| compound | system | theory | remark | Al 2p3/2 core-level binding energy (CLBE, from the surface's pre-adsorption vacuum level, aligned to one measured peak) [eV] |
|---|---|---|---|---|
| bare amorphous Al2O3 | surface Al atom (bonded to 3 O, and to 2 O of the adsorbate; 0.5 Å below the adsorbate-free surface's top heavy atom) beside reacted acetylacetone (enol) (split into C5H7O2 (on Al) and H (on O)), coverage 0.90 per nm² | HSE06 ΔSCF on r2SCAN+rVV10 geometries | one small patch, and a learned potential made the glass; its calibration, in a metal, may not carry over; other products may be lower | 79.95 |